Relaxed structures from a DFT study of these cases:
- the reaction La(NMe2)* + Cl* + HNMe2(g) → La(NMe2)2* + HCl(g) at a top La atom (originally bonded to 8 Cl) on LaCl3(10-10)
- the reaction La(NMe2)2* + Cl* → La vacancy + LaCl(NMe2)2(g) at a top La atom (originally bonded to 8 Cl) on LaCl3(10-10)
- the reaction La* + 3 Cl* → La vacancy + LaCl3(g) at a top La atom (originally bonded to 8 Cl) on LaCl3(10-10)
- the reaction La* + 3 Cl* + 2 HNMe2(g) → La vacancy + LaCl(NMe2)2(g) + 2 HCl(g) at a top La atom (originally bonded to 8 Cl) on LaCl3(10-10)
- the etch reaction LaCl3(s) + 2 HNMe2(g) → LaCl(NMe2)2(g) + 2 HCl(g) of bulk LaCl3 (P63/m)
- a top La atom (originally bonded to 8 Cl) carrying 1 NMe2 (the surface has 1 Cl fewer) on LaCl3(10-10)
- a top La atom (originally bonded to 8 Cl) carrying 2 NMe2 (the surface has 2 Cl fewer) on LaCl3(10-10)

They can include metastable forms and reference structures, such as a clean host or a free molecule. Learned potentials proposed many of the starting structures, and made any amorphous part.

A slab (C4Cl70H12La24N2), relaxed in r2SCAN+rVV10 with the first 24 atoms held:
112
Lattice="14.9225 0 0 7.4612 13.1115 0 0 0 32.5" pbc="T T F"
Cl 4.605 1.092 6.001
Cl 12.065 1.092 6
Cl 4.604 5.463 6
Cl 12.065 5.463 6
Cl 12.065 9.834 6
Cl 19.526 9.833 6.001
Cl 1.692 1.092 7.381
Cl 9.152 1.092 7.381
Cl 9.153 5.463 7.381
Cl 16.614 5.463 7.381
Cl 9.153 9.833 7.381
Cl 16.614 9.833 7.381
La 3.735 3.277 7.649
La 11.196 3.277 7.649
La 11.196 7.648 7.649
La 18.657 7.647 7.649
La 11.196 12.018 7.649
La 18.657 12.018 7.649
Cl 6.613 3.278 7.957
Cl 14.074 3.277 7.956
Cl 6.613 7.648 7.957
Cl 14.074 7.648 7.956
Cl 14.074 12.018 7.957
Cl 21.535 12.018 7.956
Cl 4.501 1.09 9.484
Cl 11.955 1.093 9.478
Cl 4.496 5.46 9.485
Cl 11.957 5.465 9.486
Cl 11.962 9.836 9.484
Cl 19.418 9.833 9.484
La 7.433 1.088 9.772
La 14.887 1.089 9.775
La 7.428 5.461 9.76
La 14.886 5.459 9.769
La 7.425 9.841 9.769
La 14.894 9.837 9.772
Cl 1.933 3.272 9.973
Cl 9.396 3.275 9.97
Cl 16.856 7.65 9.973
Cl 9.394 7.654 9.97
Cl 9.395 12.02 9.969
Cl 16.862 12.016 9.971
Cl 6.288 3.266 11.38
Cl 13.736 3.267 11.381
Cl 6.281 7.642 11.37
Cl 13.748 7.66 11.381
Cl 13.758 12.018 11.389
Cl 21.19 12.031 11.386
Cl 1.152 1.07 12.487
Cl 8.647 1.081 12.485
Cl 8.626 5.466 12.451
Cl 16.085 5.455 12.461
Cl 16.11 9.847 12.498
Cl 8.604 9.863 12.469
Cl 20.409 9.817 13.807
Cl 5.508 1.081 13.886
Cl 5.51 5.445 13.86
Cl 12.996 5.469 13.872
Cl 12.991 9.849 13.892
Cl 12.977 1.097 13.96
La 7.504 7.645 14.049
La 7.484 3.276 14.073
La 14.931 3.263 14.076
La 14.924 7.64 14.08
La 7.418 12.025 14.126
La 14.959 12.028 14.104
Cl 17.885 7.602 14.312
Cl 2.941 3.248 14.367
Cl 10.371 3.349 14.39
Cl 10.406 7.684 14.351
Cl 10.388 12.013 14.381
Cl 17.825 12.058 14.621
Cl 0.817 1.055 15.935
Cl 8.255 1.114 15.919
Cl 8.267 5.49 15.888
Cl 15.787 5.487 15.884
Cl 8.268 9.83 15.888
Cl 15.783 9.794 15.936
La 18.669 9.724 16.075
La 3.699 1.067 16.198
La 3.717 5.425 16.176
La 11.173 5.483 16.244
La 11.159 9.83 16.196
Cl 5.76 7.626 16.431
La 11.187 1.391 16.461
Cl 5.742 3.276 16.479
Cl 13.354 3.358 16.505
Cl 13.225 7.683 16.495
Cl 13.223 12.006 16.496
Cl 20.557 11.869 16.561
H 8.55 3.147 17.537
H 16.624 11.834 17.691
N 10.577 3.709 17.772
Cl 17.802 7.632 17.84
Cl 2.831 3.263 17.852
Cl 10.273 7.719 17.886
Cl 10.306 12.015 17.875
N 10.655 0.083 18.204
C 9.241 3.445 18.322
H 18.099 11.082 18.412
C 17.413 11.977 18.433
H 12.228 4.888 18.493
C 11.44 4.191 18.85
H 8.816 4.334 18.807
H 12.329 1.179 18.873
H 9.262 2.636 19.065
C 11.665 0.353 19.198
H 12.012 3.405 19.356
H 16.943 11.912 19.425
H 19.793 12.607 19.373
H 10.87 4.743 19.606
H 11.247 0.672 20.163

A slab (C4Cl70H12La24N2), relaxed in r2SCAN+rVV10 with the first 24 atoms held:
112
Lattice="14.9225 0 0 7.4612 13.1115 0 0 0 32.5" pbc="T T F"
Cl 4.605 1.092 6.001
Cl 12.065 1.092 6
Cl 4.604 5.463 6
Cl 12.065 5.463 6
Cl 12.065 9.834 6
Cl 19.526 9.833 6.001
Cl 1.692 1.092 7.381
Cl 9.152 1.092 7.381
Cl 9.153 5.463 7.381
Cl 16.614 5.463 7.381
Cl 9.153 9.833 7.381
Cl 16.614 9.833 7.381
La 3.735 3.277 7.649
La 11.196 3.277 7.649
La 11.196 7.648 7.649
La 18.657 7.647 7.649
La 11.196 12.018 7.649
La 18.657 12.018 7.649
Cl 6.613 3.278 7.957
Cl 14.074 3.277 7.956
Cl 6.613 7.648 7.957
Cl 14.074 7.648 7.956
Cl 14.074 12.018 7.957
Cl 21.535 12.018 7.956
Cl 4.497 1.092 9.484
Cl 11.958 1.092 9.483
Cl 4.498 5.465 9.484
Cl 11.959 5.461 9.484
Cl 11.96 9.83 9.484
Cl 19.42 9.835 9.484
La 7.427 1.092 9.765
La 14.891 1.092 9.767
La 7.428 5.468 9.772
La 14.89 5.463 9.772
La 7.428 9.833 9.772
La 14.889 9.828 9.771
Cl 1.937 3.279 9.968
Cl 9.392 3.278 9.97
Cl 9.397 7.648 9.969
Cl 16.858 7.648 9.969
Cl 9.398 12.016 9.968
Cl 16.853 12.018 9.97
Cl 6.274 3.282 11.38
Cl 13.751 3.274 11.383
Cl 13.749 7.639 11.39
Cl 6.288 7.657 11.391
Cl 13.735 12.014 11.38
Cl 21.212 12.022 11.382
Cl 1.196 1.092 12.462
Cl 8.625 1.092 12.467
Cl 8.631 5.464 12.473
Cl 16.105 5.466 12.473
Cl 8.643 9.829 12.473
Cl 16.092 9.832 12.472
Cl 5.515 1.092 13.881
Cl 12.998 1.092 13.927
Cl 12.986 5.436 13.923
Cl 5.517 5.486 13.894
Cl 12.979 9.81 13.892
Cl 20.447 9.86 13.922
La 7.475 3.288 14.062
La 14.97 3.272 14.069
La 14.951 7.63 14.102
La 7.49 7.666 14.103
La 7.508 12.024 14.068
La 14.936 12.008 14.06
Cl 10.388 3.247 14.446
Cl 2.975 3.297 14.388
Cl 10.413 7.613 14.421
Cl 17.874 7.684 14.42
Cl 10.436 11.999 14.387
Cl 17.849 12.05 14.444
Cl 0.881 1.092 15.897
Cl 8.285 1.091 15.892
Cl 8.296 5.47 15.895
Cl 15.783 5.469 15.918
Cl 8.322 9.827 15.919
Cl 15.757 9.825 15.893
La 3.727 1.092 16.202
La 3.721 5.524 16.214
La 11.182 9.773 16.214
La 11.189 5.315 16.306
La 18.65 9.985 16.304
La 11.191 1.095 16.372
Cl 5.768 3.29 16.47
Cl 13.314 3.261 16.46
Cl 13.228 7.623 16.502
Cl 5.766 7.675 16.502
Cl 13.23 12.005 16.469
Cl 20.775 12.032 16.46
H 8.523 3.291 17.387
H 15.982 11.986 17.386
N 10.618 3.224 17.763
N 18.077 12.083 17.76
Cl 2.877 3.295 17.868
Cl 10.326 7.568 17.917
Cl 17.788 7.731 17.915
Cl 10.338 12.002 17.868
C 9.22 3.291 18.217
C 16.68 12.009 18.217
H 12.489 3.086 18.794
H 9.027 4.197 18.814
H 16.497 11.113 18.831
H 19.945 12.285 18.785
H 16.412 12.873 18.845
H 8.962 2.437 18.864
C 11.426 3.221 18.994
C 18.884 12.143 18.99
H 11.313 4.157 19.567
H 18.786 11.228 19.596
H 11.104 2.424 19.683
H 18.55 12.96 19.65

A slab (C4Cl70H12La24N2), relaxed in r2SCAN+rVV10 with the first 24 atoms held:
112
Lattice="14.9225 0 0 7.4612 13.1115 0 0 0 32.5" pbc="T T F"
Cl 4.605 1.092 6.001
Cl 12.065 1.092 6
Cl 4.604 5.463 6
Cl 12.065 5.463 6
Cl 12.065 9.834 6
Cl 19.526 9.833 6.001
Cl 1.692 1.092 7.381
Cl 9.152 1.092 7.381
Cl 9.153 5.463 7.381
Cl 16.614 5.463 7.381
Cl 9.153 9.833 7.381
Cl 16.614 9.833 7.381
La 3.735 3.277 7.649
La 11.196 3.277 7.649
La 11.196 7.648 7.649
La 18.657 7.647 7.649
La 11.196 12.018 7.649
La 18.657 12.018 7.649
Cl 6.613 3.278 7.957
Cl 14.074 3.277 7.956
Cl 6.613 7.648 7.957
Cl 14.074 7.648 7.956
Cl 14.074 12.018 7.957
Cl 21.535 12.018 7.956
Cl 4.497 1.093 9.485
Cl 11.958 1.092 9.484
Cl 4.499 5.465 9.484
Cl 11.959 5.461 9.483
Cl 11.96 9.83 9.485
Cl 19.42 9.834 9.484
La 7.427 1.092 9.764
La 14.89 1.094 9.766
La 7.429 5.468 9.771
La 14.889 5.464 9.774
La 7.429 9.832 9.77
La 14.889 9.826 9.773
Cl 1.936 3.281 9.969
Cl 9.393 3.278 9.969
Cl 9.398 7.647 9.968
Cl 16.858 7.648 9.971
Cl 9.397 12.017 9.967
Cl 16.853 12.016 9.971
Cl 6.276 3.283 11.379
Cl 13.748 3.276 11.385
Cl 13.748 7.637 11.396
Cl 6.291 7.655 11.389
Cl 13.735 12.013 11.38
Cl 21.212 12.021 11.379
Cl 1.196 1.095 12.458
Cl 8.627 1.093 12.463
Cl 8.636 5.464 12.471
Cl 16.098 5.469 12.48
Cl 8.65 9.825 12.468
Cl 16.09 9.829 12.478
Cl 5.519 1.096 13.877
Cl 12.997 1.086 13.925
Cl 12.985 5.436 13.948
Cl 5.518 5.488 13.892
Cl 12.984 9.81 13.897
Cl 20.45 9.855 13.911
La 7.482 3.291 14.058
La 14.965 3.268 14.071
La 14.947 7.629 14.116
La 7.495 7.665 14.102
La 7.512 12.021 14.057
La 14.941 12.01 14.058
Cl 10.393 3.244 14.449
Cl 2.973 3.301 14.386
Cl 10.416 7.608 14.429
Cl 17.87 7.685 14.424
Cl 10.443 12.002 14.38
Cl 17.854 12.052 14.437
Cl 0.885 1.085 15.892
Cl 8.288 1.094 15.886
Cl 8.293 5.464 15.893
Cl 15.781 5.465 15.928
Cl 8.323 9.835 15.91
Cl 15.765 9.84 15.907
La 3.73 1.096 16.196
La 3.721 5.525 16.212
La 11.184 9.781 16.213
La 11.183 5.323 16.336
La 18.654 9.991 16.3
La 11.188 1.103 16.376
Cl 20.776 12.023 16.442
Cl 13.316 3.228 16.461
Cl 5.772 3.289 16.469
Cl 13.232 7.637 16.523
Cl 5.767 7.681 16.497
Cl 13.237 12.014 16.471
H 8.521 3.151 17.462
H 16.009 11.883 17.462
N 10.624 3.267 17.767
N 18.106 12.08 17.768
Cl 2.881 3.295 17.868
Cl 10.305 7.611 17.916
Cl 17.793 7.732 17.913
Cl 10.344 12.011 17.869
C 9.235 3.405 18.24
C 16.714 12.16 18.239
H 8.984 0.067 18.571
H 9.005 4.429 18.574
H 12.48 3.273 18.835
H 19.983 12.327 18.76
C 11.483 3.706 18.868
H 11.632 4.819 18.899
C 18.928 12.569 18.872
H 11.397 0.573 19
H 9.043 2.749 19.102
H 16.545 11.5 19.101
H 11.037 3.486 19.844
H 18.589 12.186 19.841

A slab (C4Cl70H12La24N2), relaxed in r2SCAN+rVV10 with the first 24 atoms held:
112
Lattice="14.9225 0 0 7.4612 13.1115 0 0 0 32.5" pbc="T T F"
Cl 4.605 1.092 6.001
Cl 12.065 1.092 6
Cl 4.604 5.463 6
Cl 12.065 5.463 6
Cl 12.065 9.834 6
Cl 19.526 9.833 6.001
Cl 1.692 1.092 7.381
Cl 9.152 1.092 7.381
Cl 9.153 5.463 7.381
Cl 16.614 5.463 7.381
Cl 9.153 9.833 7.381
Cl 16.614 9.833 7.381
La 3.735 3.277 7.649
La 11.196 3.277 7.649
La 11.196 7.648 7.649
La 18.657 7.647 7.649
La 11.196 12.018 7.649
La 18.657 12.018 7.649
Cl 6.613 3.278 7.957
Cl 14.074 3.277 7.956
Cl 6.613 7.648 7.957
Cl 14.074 7.648 7.956
Cl 14.074 12.018 7.957
Cl 21.535 12.018 7.956
Cl 4.497 1.092 9.485
Cl 11.958 1.092 9.485
Cl 4.499 5.466 9.485
Cl 11.959 5.462 9.483
Cl 11.96 9.83 9.485
Cl 19.42 9.834 9.483
La 7.427 1.092 9.765
La 14.89 1.092 9.764
La 7.428 5.469 9.773
La 14.89 5.466 9.771
La 7.429 9.83 9.771
La 14.889 9.827 9.773
Cl 1.936 3.281 9.967
Cl 9.391 3.278 9.971
Cl 9.397 7.647 9.97
Cl 16.858 7.649 9.97
Cl 9.397 12.014 9.967
Cl 16.853 12.018 9.971
Cl 6.275 3.283 11.381
Cl 13.751 3.281 11.378
Cl 13.749 7.637 11.395
Cl 6.288 7.659 11.395
Cl 13.736 12.014 11.381
Cl 21.212 12.015 11.378
Cl 1.203 1.092 12.45
Cl 8.627 1.093 12.47
Cl 8.63 5.468 12.475
Cl 16.103 5.472 12.476
Cl 8.642 9.824 12.475
Cl 16.09 9.827 12.475
Cl 5.526 1.092 13.881
Cl 13.001 1.092 13.89
Cl 12.983 5.435 13.946
Cl 5.518 5.489 13.896
Cl 12.98 9.807 13.896
Cl 20.444 9.861 13.943
La 7.48 3.292 14.06
La 14.973 3.269 14.056
La 14.947 7.628 14.115
La 7.487 7.668 14.114
La 7.511 12.027 14.056
La 14.942 12.004 14.059
Cl 10.392 3.247 14.443
Cl 2.981 3.297 14.381
Cl 10.409 7.607 14.434
Cl 17.871 7.689 14.434
Cl 10.442 11.999 14.381
Cl 17.852 12.048 14.441
Cl 0.892 1.092 15.881
Cl 8.298 1.092 15.906
Cl 8.293 5.459 15.894
Cl 15.778 5.455 15.921
Cl 8.316 9.842 15.92
Cl 15.755 9.837 15.894
La 3.733 1.092 16.195
La 3.719 5.518 16.214
La 11.18 9.777 16.214
La 11.2 1.091 16.343
La 11.185 5.312 16.338
La 18.647 9.983 16.334
Cl 13.316 3.213 16.44
Cl 20.777 12.081 16.439
Cl 5.774 3.286 16.472
Cl 13.229 7.629 16.522
Cl 5.768 7.666 16.521
Cl 13.236 12.01 16.471
H 8.539 3.154 17.466
H 15.998 12.14 17.463
N 10.646 3.234 17.764
N 18.105 12.062 17.761
Cl 2.88 3.287 17.868
Cl 10.306 7.602 17.917
Cl 17.768 7.698 17.917
Cl 10.343 12.01 17.869
C 9.26 3.408 18.237
C 16.72 11.892 18.236
H 9.052 4.444 18.552
H 16.511 10.859 18.56
H 12.505 3.232 18.826
H 19.96 12.082 18.83
C 11.512 3.675 18.857
H 11.675 4.788 18.877
H 19.158 10.514 18.861
C 18.974 11.623 18.853
H 9.057 2.775 19.111
H 16.517 12.534 19.105
H 11.066 3.472 19.836
H 18.522 11.809 19.833
